DFT results

Within GAM, HgInAuAg$_5$Mg$_4$ (P2/m, no. 10) is found to have an average volume per atom of 19.9 A^3/atom.
Fe8Co2Pd4CuNi (I4/mmm) was studied in MACE-MPA-0 (machine-learned potential), where its transverse elastic wave velocity in the polycrystal equals 2.626 km s⁻¹ and its Θ$_D$ (elastic) equals 374.4 K.